Computed values

gallium mononitride, indium-for-gallium substitution next to a lithium-for-gallium substitution (InGa–LiGa), q = 0, S = 1, approximate C1 symmetry; DD-PBE0 on HSE06 geometries; total spin-up minus spin-down population of the Ga atoms: -0.04 electrons; total spin-up minus spin-down population of the In atoms: 0.00 electrons; total spin-up minus spin-down population of the Li atoms: 0.05 electrons; total spin-up minus spin-down population of the N atoms: 1.98 electrons